DFT results

At the rev-vdW-DF2//r²SCAN+rVV10 level, the (10-10) surface of β-Si3N4 bearing 4.5 NH2 and 4.5 NH per nm², after 0.8 NH2 per nm² were replaced by F (simulation cell with a 1.32 nm² cross-section parallel to the surface) shows a shift of the vacuum level from the unmodified surface, relative to the potential deep in the slab of 0.21 eV.
According to r²SCAN+rVV10, GaN(0001) with F:Ga(top) = 3:4 after 5.7 HF per nm² have adsorbed (simulation cell with a 1.05 nm² cross-section parallel to the surface) (remark: a rebuilt layer, which a real surface needn't reach; the polar slab has an unscreened field) has a shift of the vacuum level from the unmodified surface, relative to the potential deep in the slab of -0.52 eV.
At the rev-vdW-DF2//r²SCAN+rVV10 level, H-saturated 4H-SiC(000-1) (one H on each topmost C) after 3.1 HCl/nm² of adsorption (simulation cell with a 0.98 nm² cross-section parallel to the surface) (remark: a rebuilt layer, which a real surface needn't reach; on the hexagonally stacked one of this polytype's two terraces; r2SCAN+rVV10 missed its lab check on level shifts) shows a shift of the vacuum level from the unmodified surface, relative to the potential deep in the slab of 0.85 eV.
According to RPBE//r²SCAN+rVV10, Ge(110):H (1 ML H on the top Ge atoms) after adsorption of 17.7 O per nm² (simulation cell with a 1.36 nm² cross-section parallel to the surface) (remark: a rebuilt layer, which a real surface needn't reach; r2SCAN+rVV10 missed its lab check on level shifts) has a shift of the vacuum level from the unmodified surface, relative to the potential deep in the slab of 1.84 eV.
According to r²SCAN+rVV10, the clean (2×2) adatom-reconstructed Si(111) surface, with rest atoms, after uptake of 5.2 Cl atoms/nm² (simulation cell with a 1.53 nm² cross-section parallel to the surface) (remark: a rebuilt layer, which a real surface needn't reach; this method missed its lab check on level shifts) has a shift of the vacuum level from the unmodified surface, relative to the potential deep in the slab of 0.65 eV.